Computed values

zinc-blende ZnS, biaxially strained by -1.5% in the (001) plane; Stillinger-Weber (force field); minimum optical phonon frequency ω_min at the Γ point (imaginary modes negative) 475.1 cm⁻¹
LiNbO3 (Pm-3m); DFT (PBEsol); mass per unit volume 4.064 g/cm^3; avg. NN distance r_NN 2.124 Å; lattice constant a 3.924 Å; ⟨d_NN⟩ (Li site, 12-fold coordination) 2.774 Å; vs lab value: LiNbO3 (trigonal, R3c): density = 4.64 g/cm³ (X-ray density)
Al1 Ga2 In1 O6 (R3); HSE06@PBE; calculated E_g (direct) 4.147 eV
Ga1 In2 Sb3 (P3m1), biaxially strained by +1.5% in the (10-10) plane; SevenNet-l3i5 (machine-learned potential); mean atomic volume 35.0 Å³/atom
Ba1 O6 Sr1 Ti2 (I4mm), biaxially strained by -2.4% in the (001) plane; DFT (r2SCAN); relative change in the (001) interplanar spacing 3.592 %
Ca2 O6 Sn1 Ti1 (Pmm2); rigid-ion Morse (force field) (remark: doubtful); minimum optical phonon frequency ω_min at the Γ point (imaginary modes negative) 72.57 cm⁻¹
half-Heusler VFeSb; DFT (PBE); mean atomic volume 16.2 Å³/atom
Ca1 O6 Sr1 Ti2 (P4/mmm); DFT (PBE) (remark: doubtful); orientationally averaged effective hole mass (harmonic average) 1.131 m_0
Co1 Te2 Zn1 (R3m), ε_[1-100] = +1.5%, uniaxial; DFT (PBEsol); average transverse strain -0.510 %
ordered HgSe0.5Te0.5 (P3m1); PET-MAD-S 1.6 (machine-learned potential); mean atomic volume 32.7 Å³/atom
Pb1 S2 Sn1 (Fd-3m); DFT (PBEsol); enthalpy of formation -0.51 eV/atom
MgS (P63mc); HSE06@PBE; calculated E_g (direct) 4.644 eV
Hf1 O6 Pb2 Sn1 (P4/mmm); PET-MAD-S 1.6 (machine-learned potential); mean atomic volume 13.8 Å³/atom
Sn2GeSiO8 (Cmm2), -1.5% biaxial strain in the (010) plane; DFT (PBEsol); calculated E_g (direct) 1.655 eV
S (P3221); PBE+D3(BJ); calculated band gap E_g 1.84 eV; vs lab value: S (Fddd): band gap = 2.6 eV (300 K)
ordered Sn0.625Si0.375 (P-43m); DFT (PBEsol); minimum optical phonon frequency ω_min at the Γ point (imaginary modes negative) 48.49 cm⁻¹